1. OH-terminated amorphous SiO<sub>2</sub> (4.1 OH nm⁻²), tetrakis(dimethylamido)hafnium adsorbed on a full inhibitor layer of 1,3-diisopropylimidazol-2-ylidene (bound by IiPr + H* → C9H17N2*; 0.7 per nm²), lateral cell area: 1.45 nm²: rev-vdW-DF2//r²SCAN+rVV10 (remark: not checked against measurements; includes a rearrangement of the surface; one patch of a glass that a learned potential made; the slab has a lower form) molecular adsorption energy (negative if bound) -1.23 eV